DFT results

fluorinated (101) surface of anatase TiO2 carrying 5.2 terminal (singly bonded) and 5.2 bridging F per nm², surface F atom (bonded to Ti, and to Hf of the adsorbate; level with the adsorbate-free surface's top heavy atom) beside intact adsorbed HfCl4, surface coverage 0.86 nm⁻² by r2SCAN+rVV10 -> bond length F-Ti 1.82 Å, bond length F-Hf (to the adsorbate) 2.37 Å